r²SCAN predicts that rhombohedral Hf3C2 [No. 166] has a states at the Fermi level of 0.47 per eV per atom.

r²SCAN predicts that Sr2LaF8 [Immm] has a mean Bader charge (Sr) of 1.73 e, a mean Bader charge (La) of 2.40 e and a mean Bader charge (F) of -0.73 e.

r²SCAN predicts that orthorhombic SrZnOS [No. 36] has a mean Bader basin volume (Sr) of 18.3 Å³, a mean Bader basin volume (Zn) of 12.6 Å³, a mean Bader basin volume (O) of 16.2 Å³ and a mean Bader basin volume (S) of 30.9 Å³.

r2SCAN+U predicts that α-Sr2VO4 [I4/mmm] has a mean Bader basin volume (Sr) of 16.3 Å³, a mean Bader basin volume (V) of 6.7 Å³ and a mean Bader basin volume (O) of 13.6 Å³.